Calculated properties

formula	space group	method	maximum local spin magnetic moment μ$_{spin}$ within a sphere [Bohr magnetons]
Zr$_{3}$FeAl$_{3}$Ge$_{2}$	No. 189	r2SCAN	1.52
Ca2Fe2CP2	C2/m	r2SCAN	1.56